First-principles data

Formula	Space group	System	Theory	Remark	Result
orthorhombic Sn8AuPd	C222	-	rSCAN	doubtful: it includes the strain energy of another functional's geometry	formation energy -0.06 eV atom⁻¹
3R delafossite CuYO2	-	1.5 GPa	PBEsol	doubtful	hole conductivity effective mass (directional harmonic mean) 1.595 m₀
rhombohedral GaScN2	R-3m	-	PW91	-	mean atomic volume 10.6 A^3/atom
cubic Cu6PtNi	Fm-3m	-	PET-OMat-S (machine-learned potential)	-	shear modulus (VRH average) 57.56 GPa; polycrystalline Young's modulus (Hill) 153.9 GPa; elastic constant C11 196.9 GPa; elastic constant C12 137.2 GPa; elastic constant C44 89.14 GPa